{"formula": "formation of neutral [Ru(OH)2(H2O)4] and H⁺ from the [Ru(OH)(H2O)5]⁺ cation in water", "xc": "r2SCAN-D4/SMD//B3LYP-D4 with no outer waters and a literature proton hydration energy", "remark": "the same calculation in ωB97M-V/SMD missed its lab check; the method's mean absolute error on like measurements is 4.0 log units", "pKa value at 25 °C": 12.3}
{"formula": "H⁺ dissociation from C9H8NO⁺ (the conjugate acid of C9H7NO) in aqueous medium", "case": "ligand, in any protonation state: 8-hydroxyquinolinate", "xc": "r2SCAN-D4/SMD//B3LYP-D4 with no outer waters and a literature proton hydration energy", "remark": "the same calculation in ωB97M-V/SMD missed its lab check; the method's mean absolute error on like measurements is 3.4 log units", "pKa value at 25 °C": 3.6}
{"formula": "solution-phase equilibrium [Ce(C2H4NO2)(H2O)7]²⁺ ⇌ [Ce(C2H4NO2)(OH)(H2O)5]⁺ + H⁺ + H2O (solvent: water)", "case": "ligand, in any protonation state: glycinate", "xc": "PBE0-D3(BJ)/SMD//B3LYP-D4 with 12 explicit outer waters", "remark": "the same calculation in ωB97M-V/SMD missed its lab check; the method's mean absolute error on like measurements is 2.2 log units", "pKa value at 25 °C": 9.5}
{"formula": "acid–base equilibrium [Ru(H2O)6]³⁺ ⇌ H⁺ + [Ru(OH)(H2O)5]²⁺ in aqueous medium", "xc": "ωB97M-V/SMD//B3LYP-D4 with no outer waters and a literature proton hydration energy", "remark": "this method missed its lab check; the method's mean absolute error on like measurements is 4.1 log units", "pKa value at 25 °C": -7.1, "standard Gibbs free energy of reaction at 25 °C [kJ mol⁻¹]": -40.7}
{"formula": "the aqueous equilibrium [TaF4(OH)2]⁻ ⇌ [TaOF4(OH)]²⁻ + H⁺", "xc": "ωB97M-V/SMD//B3LYP-D4 with no outer waters and a literature proton hydration energy", "remark": "this method missed its lab check; the method's mean absolute error on like measurements is 4.1 log units", "pKa value at 25 °C": 8.7, "standard Gibbs free energy of reaction at 25 °C [kJ mol⁻¹]": 49.5}
{"formula": "the aqueous equilibrium [B(HO2)(OH)3]⁻ ⇌ [B(O2)(OH)3]²⁻ + H⁺", "case": "ligand, in any protonation state: peroxide", "xc": "ωB97M-V/C-PCM//B3LYP-D4 with no outer waters and a literature proton hydration energy", "remark": "the same calculation in ωB97M-V/SMD missed its lab check", "pKa value at 25 °C": 29.8}
{"formula": "aqueous deprotonation with ligand loss [Ce(C6H4O2)(H2O)6]⁺ → [Ce(C6H4O2)(OH)(H2O)4] + H2O + H⁺", "case": "ligand, in any protonation state: catecholate", "xc": "PBE0-D3(BJ)/SMD//B3LYP-D4 with 12 explicit outer waters", "remark": "the same calculation in ωB97M-V/SMD missed its lab check; the method's mean absolute error on like measurements is 2.2 log units", "pKa value at 25 °C": 10.1}
{"formula": "aqueous deprotonation with ligand loss [Co(C5H7O2)(H2O)4]⁺ → [Co(C5H7O2)(OH)(H2O)2] + H2O + H⁺", "case": "ligand, in any protonation state: acetylacetonate", "xc": "ωB97M-V/SMD//B3LYP-D4 with no outer waters and a literature proton hydration energy", "remark": "this method missed its lab check; the method's mean absolute error on like measurements is 4.1 log units", "pKa value at 25 °C": 10.0, "standard Gibbs free energy of reaction at 25 °C [kJ mol⁻¹]": 57.1}
{"formula": "aqueous equilibrium [Ce(NH3)(H2O)8]⁴⁺ ⇌ [Ce(NH3)(OH)(H2O)7]³⁺ + H⁺", "xc": "r2SCAN-D4/SMD//B3LYP-D4 with 12 explicit outer waters", "remark": "the same calculation in ωB97M-V/SMD missed its lab check; the method's mean absolute error on like measurements is 2.6 log units", "pKa value at 25 °C": -3.2}
{"formula": "loss of H⁺ from the neutral complex [CrF3(H2O)3] to give [CrF3(OH)(H2O)2]⁻ in water", "xc": "ωB97M-V/C-PCM//B3LYP-D4 with no outer waters and a literature proton hydration energy", "remark": "the same calculation in ωB97M-V/SMD missed its lab check; a structure keeps a stray imaginary mode", "pKa value at 25 °C": 7.3}
{"formula": "the aqueous equilibrium [Cu(C2H3O2)(H2O)] ⇌ [Cu(C2H3O2)(OH)]⁻ + H⁺", "case": "ligand, in any protonation state: acetate", "xc": "PBE0-D3(BJ)/SMD//B3LYP-D4 with no outer waters and a literature proton hydration energy", "remark": "the same calculation in ωB97M-V/SMD missed its lab check; the method's mean absolute error on like measurements is 4.1 log units", "pKa value at 25 °C": 10.0}
{"formula": "formation of neutral [Cr(HO2)2(OH)(H2O)3] and H⁺ from the [Cr(HO2)2(H2O)4]⁺ cation in water", "case": "ligand, in any protonation state: peroxide", "xc": "LC-ωPBE-D3(BJ)/SMD//B3LYP-D4 with no outer waters and a literature proton hydration energy", "remark": "the same calculation in ωB97M-V/SMD missed its lab check; the method's mean absolute error on like measurements is 4.1 log units", "pKa value at 25 °C": 6.1}
{"formula": "formation of neutral [Ru(OH)3(H2O)3] and H⁺ from the [Ru(OH)2(H2O)4]⁺ cation in water", "xc": "r2SCAN-D4/SMD//B3LYP-D4 with no outer waters and a literature proton hydration energy", "remark": "the same calculation in ωB97M-V/SMD missed its lab check; the method's mean absolute error on like measurements is 4.0 log units", "pKa value at 25 °C": 7.6}
{"formula": "aqueous deprotonation with ligand loss [CdCl(H2O)5]⁺ → [CdCl(OH)(H2O)3] + H2O + H⁺", "xc": "ωB97M-V/C-PCM//B3LYP-D4 with no outer waters and a literature proton hydration energy", "remark": "the same calculation in ωB97M-V/SMD missed its lab check", "pKa value at 25 °C": 9.2}
{"formula": "dissociation of [WOF4(OH)]⁻ into [WO2F4]²⁻ and H⁺ in water", "xc": "ωB97M-V/C-PCM//B3LYP-D4 with no outer waters and a literature proton hydration energy", "remark": "the same calculation in ωB97M-V/SMD missed its lab check", "pKa value at 25 °C": 3.1}
{"formula": "loss of H⁺ from the neutral complex [Ti(C2O4)(OH)2(H2O)2] to give [Ti(C2O4)(OH)3(H2O)]⁻ in water", "case": "ligand, in any protonation state: oxalate", "xc": "DLPNO-CCSD(T)/CBS//B3LYP-D4 plus ωB97M-V/SMD solvation with no outer waters and a literature proton hydration energy", "remark": "the same calculation in ωB97M-V/SMD missed its lab check; the method's mean absolute error on like measurements is 4.4 log units", "pKa value at 25 °C": 2.2}
{"formula": "aqueous equilibrium HCl ⇌ Cl⁻ + H⁺", "xc": "ωB97M-V/SMD//B3LYP-D4 with no outer waters and a literature proton hydration energy", "remark": "this method missed its lab check; the method's mean absolute error on like measurements is 3.0 log units", "pKa value at 25 °C": -2.0, "standard Gibbs free energy of reaction at 25 °C [kJ mol⁻¹]": -11.2}
{"formula": "solution-phase equilibrium [ScCl(H2O)7]²⁺ ⇌ [ScCl(OH)(H2O)4]⁺ + H⁺ + 2 H2O (solvent: water)", "xc": "PBE0-D3(BJ)/SMD//B3LYP-D4 with no outer waters and a literature proton hydration energy", "remark": "the same calculation in ωB97M-V/SMD missed its lab check; the method's mean absolute error on like measurements is 4.1 log units", "pKa value at 25 °C": -3.7}
{"formula": "aqueous-phase reaction WO2(H3SiO4)(OH)(H2O)2 → WO3(H3SiO4)⁻ + 2 H2O + H⁺", "case": "ligand, in any protonation state: silicate", "xc": "ωB97M-V/SMD//B3LYP-D4 with 12 explicit outer waters", "remark": "this method missed its lab check; the method's mean absolute error on like measurements is 1.6 log units", "pKa value at 25 °C": 3.4, "standard Gibbs free energy of reaction at 25 °C [kJ mol⁻¹]": 19.2}
{"formula": "loss of H⁺ from the neutral complex [Al(C2H5O7P2)(H2O)4] to give [Al(C2H4O7P2)(H2O)4]⁻ in water", "case": "ligand, in any protonation state: 1-hydroxyethane-1,1-diphosphonate", "xc": "r2SCAN-D4/SMD//B3LYP-D4 with 12 explicit outer waters", "remark": "the same calculation in ωB97M-V/SMD missed its lab check; the method's mean absolute error on like measurements is 2.6 log units", "pKa value at 25 °C": 3.4}
{"formula": "ionic dissociation of C5H9NO4 in liquid H2O yielding C5H8NO4⁻ + H⁺", "case": "ligand, in any protonation state: L-glutamate", "xc": "ωB97M-V/SMD//B3LYP-D4 with 12 explicit outer waters", "remark": "the method's mean absolute error on like measurements is 1.1 log units", "pKa value at 25 °C": 3.8, "standard Gibbs free energy of reaction at 25 °C [kJ mol⁻¹]": 21.5}
{"formula": "loss of H⁺ from the neutral complex [Cu(CH2N5)(H2O)] to give [Cu(CH2N5)(OH)]⁻ in water", "case": "ligand, in any protonation state: 5-aminotetrazolate", "xc": "ωB97M-V/SMD//B3LYP-D4 with 12 explicit outer waters plus a DLPNO-CCSD(T) correction found without them", "remark": "the same calculation in ωB97M-V/SMD missed its lab check; the method's mean absolute error on like measurements is 1.9 log units", "pKa value at 25 °C": 7.2}
{"formula": "loss of H⁺ from the neutral complex [MoO2(H2PO4)(OH)(H2O)2] to give [MoO2(HPO4)(OH)(H2O)2]⁻ in water", "case": "ligand, in any protonation state: phosphate", "xc": "ωB97M-V/SMD//B3LYP-D4 with no outer waters and a literature proton hydration energy", "remark": "this method missed its lab check; the method's mean absolute error on like measurements is 4.1 log units", "pKa value at 25 °C": -1.8, "standard Gibbs free energy of reaction at 25 °C [kJ mol⁻¹]": -10.5}
{"formula": "aqueous deprotonation with ligand loss [Fe(OH)(H2O)5]⁺ → [Fe(OH)2(H2O)3] + H2O + H⁺", "xc": "LC-ωPBE-D3(BJ)/SMD//B3LYP-D4 with no outer waters and a literature proton hydration energy", "remark": "the same calculation in ωB97M-V/SMD missed its lab check; the method's mean absolute error on like measurements is 4.1 log units", "pKa value at 25 °C": 11.0}